Calculated properties

Task: estimate the r²SCAN on HSE06 geometries result for iron substituting for germanium in rutile germanium oxide (charge +1, spin 3/2, about D2h symmetry).
Answer: total net spin on iron atoms 2.51 electrons, total net spin on germanium atoms 0.02 electrons and total net spin on oxygen atoms 0.47 electrons

Task: estimate the HSE06 hybrid DFT result for iron substituting for yttrium in cubic yttrium(III) oxide (Ia-3) (defect charge 0, S = 5/2, Y position (6 × O, d_avg = 2.28 Å), ~S6 point symmetry).
Answer: total net spin on iron atoms 4.33 electrons, total net spin on oxygen atoms 0.65 electrons and total net spin on yttrium atoms 0.02 electrons